Simulation summary

## (110) Rh5Pd surface (space group P4/mmm), film 5.7 angstroms in thickness
DFT (r2SCAN) results
electron work function: 4.96 eV

## Ti2VSi6 (space group C222), neutral V-on-Si antisite (next to 5 Si, 2 Ti and 3 V), 36-atom cell, from the pure elements
r2SCAN+D3(BJ) results
remark: doubtful: it includes the strain energy of another functional's geometry
formation energy: 1.41 eV

## Ga3NP2 (space group R3)
DFT (r2SCAN) results
a: 6.269 Å
unit-cell edge length c: 17.93 Å

## 2H-YCuO2, germanium incorporated on the copper sublattice (Ge_Cu), 1-in-8 replacement
hybrid DFT (HSE06) results
theoretical occupied-unoccupied gap: 0.935 eV
net μ_spin per cell: 1 μ_B
maximum spin magnetic moment on a single atom: 0.109 μ_B